Simulation summary

zinc-blende HgSe (space group F-43m), +1% biaxial strain parallel to (110); r2SCAN; lowest Γ-point phonon frequency excluding acoustic modes (imaginary reported as negative): 111.6 cm^-1
SrTaF7 (space group P21/m); r2SCAN+D3(BJ)-ATM; mean electronic dielectric constant ε∞: 2.403; direction-averaged n(0): 1.550
HgYOSe (space group C2); PBEsol; V/N: 21 Å^3/atom
Sb3GaP4 (space group P3m1); HSE06; formation energy: 0.1 eV atom⁻¹
BaSrInAsO6 (space group F-43m); r2SCAN (remark: without LO-TO splitting); highest optical phonon frequency at Γ: 764 cm^-1
Cd3Hg2ZnS6 (space group P3m1); PBEsol; V/N: 24 Å^3/atom
Sn2PtWS3Se5 (space group Pm); LDA (remark: doubtful: it includes the strain energy of another functional's geometry); formation energy: -0.3 eV atom⁻¹
Ba2AuN (space group R-3m); PET-MAD-S 1.6 (machine-learned potential); formation energy: -0.7 eV atom⁻¹
Hg4ZnSe2Te3 (space group R3m), -1% biaxial strain in the (11-20) plane; PET-OMat-S+D3(BJ) (machine-learned potential); E_strain: 1.334 meV/atom; average in-plane stress (tensile positive): -0.683 GPa
Na2ZrO3 (space group C2/c); r2SCAN; theoretical density: 3.438 g/cc; mean distance to the closest neighbouring atom: 2.089 Å; unit-cell parameter a: 10.10 Å; b: 6.655 Å; unit-cell parameter c: 5.921 Å; angle β between the conventional lattice vectors a and c: 115.9 degrees; vs measured: density = 4 g/cm³
ScHOSe (space group P21/m); r2SCAN+D3(BJ); directionally averaged hole effective mass (harmonic mean): 0.665 m₀
Hf2SnAs3 (space group P-4m2); PBEsol; V/N: 20 Å^3/atom
B1 MgO; HSE06; computed band gap: 6.6 eV; vs measured: band gap = 7.7 eV (approximate)
NbIn2 (space group P4/mmm); PET-MAD-S 1.6 (machine-learned potential); Hill shear modulus: 37.78 GPa; Hill-averaged Young's modulus: 100.1 GPa; C11: 179.6 GPa; C12: 34.13 GPa; C13: 60.13 GPa; C33: 196.1 GPa
ZrAgCu (space group P-6m2); r2SCAN; density of states within about 0.2 eV of the Fermi energy: 0.648 states/eV per atom; mean carrier speed at the Fermi energy: 4.681 10⁵ m/s; polarization-averaged intraband plasma energy: 4.949 eV; bare in-plane plasma frequency ωp,ab: 4.585 eV; c-axis Drude plasma frequency: 5.606 eV; ρ0λ averaged over transport directions: 10.72 10⁻¹⁶ Ω m²
ZrV5Au2 (space group P-4m2); PET-OMat-S (machine-learned potential); transverse wave speed cT in a polycrystalline solid: 2.225 km/s; Debye temperature derived from elastic moduli: 298.4 K